Computed values

DFT-r2SCAN gives MnPd5Zn2 intermetallic in I4/mmm a ρλ product along the least favorable axis of 32.6 ×10⁻¹⁶ Ω m². DFT-r2SCAN predicts that ordered YMg1.5Zn1.5 in R3m has a ρλ product along the least favorable axis of 16.9 ×10⁻¹⁶ Ω m². DFT-r2SCAN gives Sr2MgRh2 intermetallic in P4/mbm a ρλ product along the least favorable axis of 63.6 ×10⁻¹⁶ Ω m². DFT-r2SCAN gives La3Ir4Ga7 intermetallic in C2/m a ρλ product along the least favorable axis of 41.9 ×10⁻¹⁶ Ω m².